{"formula": "MgS(100) [Fm-3m]/ZnO(10-10) [P63mc] stack", "xc": "r2SCAN+rVV10 with HSE06 band edges", "E_v(MgS) - E_v(ZnO) [eV]": 0.689, "E_c(MgS) - E_c(ZnO) [eV]": 2.00}
{"formula": "F-43m AlP(100) on I4/mmm BaO2(001)", "xc": "r2SCAN+rVV10 with HSE06 band edges", "E_v(AlP) - E_v(BaO2) [eV]": 0.467, "E_c(AlP) - E_c(BaO2) [eV]": -1.12}
{"formula": "I-42d CdSnP2(101) on P63/mmc MoSe2(0001)", "xc": "r2SCAN+rVV10 with HSE06 band edges", "E_v(CdSnP2) - E_v(MoSe2) [eV]": 0.446, "E_c(CdSnP2) - E_c(MoSe2) [eV]": 0.243}
{"formula": "CsGeI3(11-20) [R3m]/SiO2(100) [P41212] stack", "xc": "r2SCAN+rVV10 with HSE06 band edges", "E_v(CsGeI3) - E_v(SiO2) [eV]": 5.21, "E_c(CsGeI3) - E_c(SiO2) [eV]": -1.28}
{"formula": "SrO(100) [Fm-3m]/TiPtSn(110) [F-43m] stack", "xc": "r2SCAN+rVV10 with HSE06 band edges", "E_v(SrO) - E_v(TiPtSn) [eV]": -3.27, "E_c(SrO) - E_c(TiPtSn) [eV]": 0.295}
{"formula": "F-43m ZnTe(110) on Ia-3 Mg3P2(110)", "xc": "r2SCAN+rVV10 with HSE06 band edges", "E_v(ZnTe) - E_v(Mg3P2) [eV]": 0.815, "E_c(ZnTe) - E_c(Mg3P2) [eV]": 0.618}
{"formula": "P-4m2 HgCdTe2(001) [zincblende (100)] on I4/mmm Ca4As2O(001)", "xc": "r2SCAN+rVV10 with HSE06 band edges", "E_v(HgCdTe2) - E_v(Ca4As2O) [eV]": 0.219, "E_c(HgCdTe2) - E_c(Ca4As2O) [eV]": -1.21}
{"formula": "GaN(110) [F-43m]/As2O5(110) [P212121] stack", "xc": "r2SCAN+rVV10 with HSE06 band edges", "E_v(GaN) - E_v(As2O5) [eV]": 1.61, "E_c(GaN) - E_c(As2O5) [eV]": 0.826}
{"formula": "LaP(100) [Fm-3m]/CdTe(100) [F-43m] stack", "xc": "r2SCAN+rVV10 with HSE06 band edges", "E_v(LaP) - E_v(CdTe) [eV]": 0.683, "E_c(LaP) - E_c(CdTe) [eV]": -0.534}
{"formula": "TiPtSn(110) [F-43m]/InP(110) [F-43m] stack", "xc": "r2SCAN+rVV10 with HSE06 band edges", "E_v(TiPtSn) - E_v(InP) [eV]": 1.19, "E_c(TiPtSn) - E_c(InP) [eV]": 1.01}
{"formula": "P4/nmm BiOF(001) on F-43m ZnS(100)", "xc": "r2SCAN+rVV10 with HSE06 band edges", "E_v(BiOF) - E_v(ZnS) [eV]": -2.18, "E_c(BiOF) - E_c(ZnS) [eV]": -1.38}
{"formula": "CsH(100) [Fm-3m]/BaAu2P4(001) [Fddd] stack", "xc": "r2SCAN+rVV10 with HSE06 band edges", "E_v(CsH) - E_v(BaAu2P4) [eV]": -0.804, "E_c(CsH) - E_c(BaAu2P4) [eV]": 1.65}
{"formula": "Fm-3m SrO(100) on Fm-3m CaO(100)", "xc": "r2SCAN+rVV10 with HSE06 band edges", "E_v(SrO) - E_v(CaO) [eV]": 0.0739, "E_c(SrO) - E_c(CaO) [eV]": -0.463}
{"formula": "Rb2CaH4(001) [I4/mmm]/Ba2SnO4(001) [I4/mmm] stack", "xc": "r2SCAN+rVV10 with HSE06 band edges", "E_v(Rb2CaH4) - E_v(Ba2SnO4) [eV]": 0.411, "E_c(Rb2CaH4) - E_c(Ba2SnO4) [eV]": 0.416}
{"formula": "B2O3(01-11) [P3121]/BaSnO3(110) [Pm-3m] stack", "xc": "r2SCAN+rVV10 with HSE06 band edges", "E_v(B2O3) - E_v(BaSnO3) [eV]": 0.386, "E_c(B2O3) - E_c(BaSnO3) [eV]": 6.32}
{"formula": "Fm-3m Mg2Sn(110) on Fm-3m TbN(100), fit 2", "xc": "r2SCAN+rVV10 with HSE06 band edges", "remark": "4f levels left out", "E_v(Mg2Sn) - E_v(TbN) [eV]": 1.08, "E_c(Mg2Sn) - E_c(TbN) [eV]": 0.396}
{"formula": "P63/mmc SrIn2P2(10-12) on Pm-3m KMgF3(100)", "xc": "r2SCAN+rVV10 with HSE06 band edges", "E_v(SrIn2P2) - E_v(KMgF3) [eV]": 7.06, "E_c(SrIn2P2) - E_c(KMgF3) [eV]": -1.74}
{"formula": "MgAl2C2(0001) [P-3m1]/Te(10-10) [P3121] stack", "xc": "r2SCAN+rVV10 with HSE06 band edges", "E_v(MgAl2C2) - E_v(Te) [eV]": -0.349, "E_c(MgAl2C2) - E_c(Te) [eV]": 1.77}
{"formula": "ZnCr2O4(111) [Fd-3m]/Ba4Ta2O9(0001) [P63/m] stack", "xc": "r2SCAN+rVV10 with HSE06 band edges", "E_v(ZnCr2O4) - E_v(Ba4Ta2O9) [eV]": 0.336, "E_c(ZnCr2O4) - E_c(Ba4Ta2O9) [eV]": -1.01}
{"formula": "Immm CsS(101) on C2221 Y3TaO7(100)", "xc": "r2SCAN+rVV10 with HSE06 band edges", "E_v(CsS) - E_v(Y3TaO7) [eV]": 1.84, "E_c(CsS) - E_c(Y3TaO7) [eV]": -0.525}
{"formula": "PrScO3(100) [Pnma]/BaTiO3(110) [P4mm] stack", "xc": "r2SCAN+rVV10 with HSE06 band edges", "remark": "4f levels left out", "E_v(PrScO3) - E_v(BaTiO3) [eV]": -0.189, "E_c(PrScO3) - E_c(BaTiO3) [eV]": 2.59}
{"formula": "Pnma LaInO3(110) on R-3 CaPdF6(01-12)", "xc": "r2SCAN+rVV10 with HSE06 band edges", "E_v(LaInO3) - E_v(CaPdF6) [eV]": 2.82, "E_c(LaInO3) - E_c(CaPdF6) [eV]": 2.73}
{"formula": "P42/mnm SnO2(100) on Pnma SrIn2O4(001)", "xc": "r2SCAN+rVV10 with HSE06 band edges", "E_v(SnO2) - E_v(SrIn2O4) [eV]": -1.32, "E_c(SnO2) - E_c(SrIn2O4) [eV]": -1.95}
{"formula": "CaIn2P2(10-10) [P63/mmc]/BaSnO3(110) [Pm-3m] stack", "xc": "r2SCAN+rVV10 with HSE06 band edges", "E_v(CaIn2P2) - E_v(BaSnO3) [eV]": 3.31, "E_c(CaIn2P2) - E_c(BaSnO3) [eV]": 1.86}
{"formula": "F-43m CdS(110) on Fd-3m Ge(100), fit 2", "observed": "the interface of Ge with CdS: valence band offset = 1.75 eV (Ge's edge is the higher), conduction band offset = 0 eV (in size, amorphous Ge on cleaved CdS, photoemission)", "xc": "r2SCAN+rVV10 with HSE06 band edges", "E_v(CdS) - E_v(Ge) [eV]": -1.83, "E_c(CdS) - E_c(Ge) [eV]": -0.393}
{"formula": "MgF2(110) [P42/mnm]/GaN(110) [F-43m] stack", "xc": "r2SCAN+rVV10 with HSE06 band edges", "E_v(MgF2) - E_v(GaN) [eV]": -4.13, "E_c(MgF2) - E_c(GaN) [eV]": 2.50}
{"formula": "Ag2ZnSiS4(010) [Pc]/Bi2O2Se(101) [I4/mmm] stack", "xc": "r2SCAN+rVV10 with HSE06 band edges", "E_v(Ag2ZnSiS4) - E_v(Bi2O2Se) [eV]": -0.252, "E_c(Ag2ZnSiS4) - E_c(Bi2O2Se) [eV]": 1.78}
{"formula": "BaAgSb(10-12) [P63/mmc]/Ca2SiO4(110) [Pnma] stack", "xc": "r2SCAN+rVV10 with HSE06 band edges", "E_v(BaAgSb) - E_v(Ca2SiO4) [eV]": 3.12, "E_c(BaAgSb) - E_c(Ca2SiO4) [eV]": -2.46}
{"formula": "MgO2H2(0001) [P-3m1]/PbS(111) [Fm-3m] stack", "xc": "r2SCAN+rVV10 with HSE06 band edges", "E_v(MgO2H2) - E_v(PbS) [eV]": -2.38, "E_c(MgO2H2) - E_c(PbS) [eV]": 3.72}
{"formula": "P63mc MgTe(10-10) on P-3m1 SrMg2As2(0001)", "xc": "r2SCAN+rVV10 with HSE06 band edges", "E_v(MgTe) - E_v(SrMg2As2) [eV]": -0.920, "E_c(MgTe) - E_c(SrMg2As2) [eV]": 0.335}
{"formula": "PrOI(001) [P4/nmm]/BaTiO3(100) [P4mm] stack", "xc": "r2SCAN+rVV10 with HSE06 band edges", "remark": "4f levels left out", "E_v(PrOI) - E_v(BaTiO3) [eV]": -0.161, "E_c(PrOI) - E_c(BaTiO3) [eV]": 0.876}
{"formula": "CaTe(100) [Fm-3m]/PbS(100) [Fm-3m] stack", "xc": "r2SCAN+rVV10 with HSE06 band edges", "E_v(CaTe) - E_v(PbS) [eV]": -0.360, "E_c(CaTe) - E_c(PbS) [eV]": 1.22}